r2SCAN meta-GGA gives the (201) surface of Hf3Si2 (P4/mbm) a surface energy of 2.12 J/m2.
Boltzmann equation in PET-MAD, on a structure that the potential relaxed and DFT didn't, with Mg's mass set to 65.4 gives SrMg₂O₃ (No. 71) (temperature: 300, mass of: Mg, mass: 65.4) a share of the lattice thermal conductivity that is tunnelling between modes at 300 K by the Boltzmann equation in a learned potential, with one element's mass changed of 3.77 %, a share of the heat-carrying phonons' scattering that is by four-phonon collisions at 300 K by the Boltzmann equation in a learned potential, with one element's mass changed of 9.3 %, a free path beyond which half of the heat is carried at 300 K by the Boltzmann equation in a learned potential, with one element's mass changed of 20.1 nm, a lattice thermal conductivity along a at 300 K by the Boltzmann equation in a learned potential, with one element's mass changed of 7.90 W/(m K), a lattice thermal conductivity along b at 300 K by the Boltzmann equation in a learned potential, with one element's mass changed of 9.80 W/(m K) and a lattice thermal conductivity along c at 300 K by the Boltzmann equation in a learned potential, with one element's mass changed of 6.74 W/(m K).